When the reaction CH2NHC* → CH2NC* + H* on Ni-terminated δ-Ni2Si(100) (axes b < a < c) is calculated with r2SCAN+rVV10//rev-vdW-DF2 (remark: the same calculation in rev-vdW-DF2 missed its lab check), the intrinsic activation energy of the surface step, from the adsorbed reactant is 1.10 eV. When the elementary step Mo(NH)(OH)* → MoO(NH)* + H* on β-Mo₂N(001) (Mo/N termination) is calculated with rev-vdW-DF2 (remark: this method missed its lab check), the intrinsic activation energy of the surface step, from the adsorbed reactant is 0.89 eV. We ran RPBE//rev-vdW-DF2 on the reaction Ru(Cp)* → Ru(cyclo[CCHCHCHCH])* + H* on Al-terminated RuAl(100) and found that its intrinsic activation energy of the surface step, from the adsorbed reactant is 2.49 eV. When the reaction AlH(CH3)Br* → AlH(CH3)* + Br* on Al-terminated γ-TiAl(110) is calculated with r2SCAN+rVV10//rev-vdW-DF2 (remark: the same calculation in rev-vdW-DF2 missed its lab check; the slab's lower magnetic state isn't used), the intrinsic activation energy of the surface step, from the adsorbed reactant is 0.18 eV and the transition-state energy relative to the gas-phase reactant is -1.85 eV. When the reaction AlH2F* → AlHF* + H* on Al-terminated Al3Ta(110) is calculated with r2SCAN+rVV10//rev-vdW-DF2 (remark: the same calculation in rev-vdW-DF2 missed its lab check; the top lies below the separated reactants or products), the intrinsic activation energy of the surface step, from the adsorbed reactant is 0.54 eV and the transition-state energy relative to the gas-phase reactant is -1.79 eV. We ran r2SCAN+rVV10//rev-vdW-DF2 on CH₃N* → CH₂N* + H* on Al/Ni-terminated NiAl(110) (remark: the same calculation in rev-vdW-DF2 missed its lab check) and found that its intrinsic activation energy of the surface step, from the adsorbed reactant is 0.94 eV. We ran RPBE//rev-vdW-DF2 on the reaction C2H4* → CH2CH* + H* on Si/Ti-terminated C54-TiSi2(131) (axes a < b < c) (remark: the barrier may be too low, as DFT didn't follow the whole path) and found that its intrinsic activation energy of the surface step, from the adsorbed reactant is 0.94 eV and its transition-state energy relative to the gas-phase reactant is 0.29 eV. When the reaction Al(hfac)Cl2* → Al(hfac)Cl* + Cl* on Al-terminated θ-CuAl2(001) (hfac: hexafluoroacetylacetonate) is calculated with RPBE//rev-vdW-DF2, the intrinsic activation energy of the surface step, from the adsorbed reactant is 0.41 eV and the transition-state energy relative to the gas-phase reactant is -0.37 eV. We ran RPBE//rev-vdW-DF2 on the reaction H₂* → 2 H* on Si-terminated NiSi₂(111) and found that its intrinsic activation energy of the surface step, from the adsorbed reactant is 0.91 eV and its transition-state energy relative to the gas-phase reactant is 0.92 eV. When the reaction Sc(acac)* → Sc* + acac* on Sc/Si-terminated ScSi(010) (axes c < a < b) (acac: acetylacetonate) is calculated with rev-vdW-DF2 (remark: this method missed its lab check; the program warned about an electronic state), the intrinsic activation energy of the surface step, from the adsorbed reactant is 2.51 eV. We ran optB88-vdW//rev-vdW-DF2 on the surface reaction CH₃CHO_ads → CH₂CHO_ads + H_ads on single-crystal Mo(110) (remark: the same calculation in rev-vdW-DF2 missed its lab check) and found that its intrinsic activation energy of the surface step, from the adsorbed reactant is 0.38 eV and its transition-state energy relative to the gas-phase reactant is -1.71 eV. We ran rev-vdW-DF2 on the reaction Rh(MeCp)* → Rh* + (MeCp)* on Rh(111) (remark: this method missed its lab check; DFT didn't follow the whole path) and found that its intrinsic activation energy of the surface step, from the adsorbed reactant is 0.97 eV. When *Ta(CO)₄ → *Ta(CO)₃ + *CO on the Si-terminated (101̄2) facet of TaSi₂ is calculated with rev-vdW-DF2 (remark: this method missed its lab check; the surface itself rearranges; the barrier may be too low, as DFT didn't follow the whole path), the intrinsic activation energy of the surface step, from the adsorbed reactant is 0.37 eV. When the decomposition of *B2 to 2 *B over tetragonal WSi₂(112) with silicon termination is calculated with optB88-vdW//rev-vdW-DF2 (remark: the same calculation in rev-vdW-DF2 missed its lab check; the surface itself rearranges; the barrier may be too low, as DFT didn't follow the whole path), the intrinsic activation energy of the surface step, from the adsorbed reactant is 1.62 eV. When RuO₃(OH)(ads) → RuO₃(ads) + OH(ads) on Ru(101̄5) is calculated with optB88-vdW//rev-vdW-DF2 (remark: the same calculation in rev-vdW-DF2 missed its lab check), the intrinsic activation energy of the surface step, from the adsorbed reactant is 0.28 eV. We ran r2SCAN+rVV10//rev-vdW-DF2 on the reaction Ta(NH3)F4* → Ta(NH2)F4* + H* on N-terminated ε-TaN(10-11) (remark: the same calculation in rev-vdW-DF2 missed its lab check) and found that its intrinsic activation energy of the surface step, from the adsorbed reactant is 1.22 eV. We ran optB88-vdW//rev-vdW-DF2 on the reaction Mo(cyclo[CCHCHCHCHCH])* → Mo* + cyclo[CCHCHCHCHCH]* on Si-terminated tetragonal MoSi2(112) (remark: the same calculation in rev-vdW-DF2 missed its lab check; DFT didn't follow the whole path) and found that its intrinsic activation energy of the surface step, from the adsorbed reactant is 1.62 eV. When CH₃CH(CH₃)NCHCHNC(CH)CH₃* → CH₃CH(CH₃)NCCHNC(CH)CH₃* + H* on Al/Co-terminated CoAl(110) is calculated with r2SCAN+rVV10//rev-vdW-DF2 (remark: the same calculation in rev-vdW-DF2 missed its lab check; the program warned about an electronic state; the slab's lower magnetic state isn't used), the intrinsic activation energy of the surface step, from the adsorbed reactant is 0.73 eV. When the reaction CH3C(O)CHC(CH2)O* → CH3CCHC(CH2)O* + O* on Co/Si-terminated CoSi(100) precovered with 15.4 Si per nm² (1.17 nm² cell) is calculated with optB88-vdW//rev-vdW-DF2 (remark: the same calculation in rev-vdW-DF2 missed its lab check on clean surfaces' barriers; the surface itself rearranges; an adsorbed state may be short-lived; the layer rearranges into a higher form than its reference, and a lower one may exist), the intrinsic activation energy of the surface step, from the adsorbed reactant is 0.37 eV. When the dissociation of CH₃N* into CH₂N* and H* on the Si-terminated TiSi(210) surface (lattice parameters b < c < a) is calculated with rev-vdW-DF2 (remark: this method missed its lab check), the intrinsic activation energy of the surface step, from the adsorbed reactant is 0.76 eV. When the reaction Ti(N(CH3)2)CpN* → TiCpN* + N(CH3)2* on N/Ti-terminated TiN(100) is calculated with r2SCAN+rVV10//rev-vdW-DF2 (remark: the same calculation in rev-vdW-DF2 missed its lab check), the intrinsic activation energy of the surface step, from the adsorbed reactant is 1.82 eV. We ran optB88-vdW//rev-vdW-DF2 on the elementary step Co(CH₃CH(CH₂)NC(CH₃)NCH(CH₃)CH₃)(ads) → Co(ads) + CH₃CH(CH₂)NC(CH₃)NCH(CH₃)CH₃(ads) on the Co(0001) surface (remark: the same calculation in rev-vdW-DF2 missed its lab check) and found that its intrinsic activation energy of the surface step, from the adsorbed reactant is 1.00 eV. When the loss of the CH₃CH(CH₃)O ligand from Al(CH₃CH(CH₃)O)(C₂H₅)* to form Al(C₂H₅)* and CH₃CH(CH₃)O* on the Al-terminated (110) surface of Al₃Ti is calculated with RPBE//rev-vdW-DF2 (remark: the saddle has no imaginary mode on a rigid slab), the intrinsic activation energy of the surface step, from the adsorbed reactant is 0.57 eV. We ran RPBE//rev-vdW-DF2 on the reaction RhCl3* → RhCl2* + Cl* on Si-terminated MnP-type RhSi(011) (axes b < a < c) (remark: the barrier may be too low, as DFT didn't follow the whole path; it probably has a faster way to split) and found that its intrinsic activation energy of the surface step, from the adsorbed reactant is 0.50 eV and its transition-state energy relative to the gas-phase reactant is -2.88 eV. When C₂H₄_ads → CH₂CH_ads + H_ads on silicon-terminated Mo₅Si₃(110) is calculated with RPBE//rev-vdW-DF2, the intrinsic activation energy of the surface step, from the adsorbed reactant is 0.96 eV and the transition-state energy relative to the gas-phase reactant is 0.04 eV. We ran optB88-vdW//rev-vdW-DF2 on CH₃CH* dissociation to CH₂CH* + H* on Si-terminated IrSi(011) (cell axes ordered b < a < c) (remark: the same calculation in rev-vdW-DF2 missed its lab check) and found that its intrinsic activation energy of the surface step, from the adsorbed reactant is 1.02 eV. When CH₃CO(ads) → CH₃(ads) + CO(ads) on Ir(211) is calculated with RPBE//rev-vdW-DF2, the intrinsic activation energy of the surface step, from the adsorbed reactant is 0.89 eV. When the reaction Ni(tmeda)* → Ni* + tmeda* on Ni/Si-terminated NiSi(111) (tmeda: tetramethylethylenediamine) is calculated with optB88-vdW//rev-vdW-DF2 (remark: the same calculation in rev-vdW-DF2 missed its lab check), the intrinsic activation energy of the surface step, from the adsorbed reactant is 0.93 eV. We ran r2SCAN+rVV10//rev-vdW-DF2 on the reaction cyclo[CH(SiH3)CHCHCHCH]* → (Cp)* + SiH3* on Ru/Si-terminated CsCl-type RuSi(110) (remark: the same calculation in rev-vdW-DF2 missed its lab check; it probably has a faster way to split) and found that its intrinsic activation energy of the surface step, from the adsorbed reactant is 1.04 eV and its transition-state energy relative to the gas-phase reactant is -1.65 eV. We ran RPBE//rev-vdW-DF2 on TiI₃* → TiI₂* + I* on Si/Ti-terminated Ti₅Si₃(0001) (remark: its magnetic state may differ from rev-vdW-DF2's; the saddle is mainly another motion than the bond's breaking) and found that its intrinsic activation energy of the surface step, from the adsorbed reactant is 0.08 eV. When the reaction CHOH* → COH* + H* on Si-terminated NbSi2(10-12) is calculated with optB88-vdW//rev-vdW-DF2 (remark: the same calculation in rev-vdW-DF2 missed its lab check; the surface itself rearranges), the intrinsic activation energy of the surface step, from the adsorbed reactant is 0.81 eV. We ran RPBE//rev-vdW-DF2 on the reaction Al(N(CH3)2)(CH3)2* → Al(N(CH3)2)(CH3)* + CH3* on Al/Sc-terminated Al3Sc(111) and found that its intrinsic activation energy of the surface step, from the adsorbed reactant is 0.57 eV and its transition-state energy relative to the gas-phase reactant is 0.17 eV.